According to RPBE, a Fe atom occupying a Co lattice site (Fe_Co) in Co1 Si2 (Fm-3m, cubic) (remark: not checked against measurements) has a relative formation energy of Fe (most stable site = 0) under extreme Co-rich conditions, at which a native defect forms at no energy cost of 0.59 eV, a relative formation energy of Fe (most stable site = 0) under extreme Si-rich conditions, at which a native defect forms at no energy cost of 0.00 eV and an E_f − E_f,min for Fe sites at mid-range chemical potentials of 0.14 eV. At the ωB97M-V/SMD//B3LYP-D4 level, the first transition state in the aqueous oxidation of the Si-Si bond of SiH2F-SiH3 (a cluster model of silicon) by peracetic acid (3 further explicit waters, etchant at 1 mol/L, multistep oxidation; at this point: Si-O forms and 2 H transfers) shows a Wiberg bond index (WBI) for the Si-Si bond to the departing group of 0.95, an IAO charge on the central Si atom of 0.92 e, a partial charge on the leaving silicon from intrinsic atomic orbital analysis of 0.31 e and a Si-O Wiberg bond order (forming bond) of 0.38.